zinc oxide, complex of tin substituting for zinc and silver substituting for zinc, charge +2, spin 1/2, about C1 symmetry, nucleus: Ag with 4 O at 2.03 to 2.51 Å, part of the defect and with the most spin / DD-PBE0 on HSE06 geometries (remark: transition-metal guests' couplings missed their lab check; the orbital term is left out, and may be large) / Fermi contact term a for ¹⁰⁷Ag 76.5 MHz / silver-107 anisotropic hyperfine interaction parameter b (with A∥ = a + 2b) 27.2 MHz